Computed values

When the band of the scissor of OH2 bonded to Mg (one mode per cell) at the reacting site before the step Mg-O-H* + Hf(NMe2)4 → Mg-O-Hf(NMe2)3* + HNMe2 (earlier: MgCp2 binds at O-H and loses Cp as CpH, then H2O replaces the grafted group's Cp with OH, releasing CpH) on hydroxylated α-cristobalite SiO₂(101) (single silanols, 4.9 OH/nm²) (1.6 nm² surface cell) is calculated with DFT (PBEsol) (remark: not checked against measurements; other bonds also changed, which the equation doesn't show; rough, from few k-points), the in-plane IR intensity per cell (x + y) is 51 km/mol.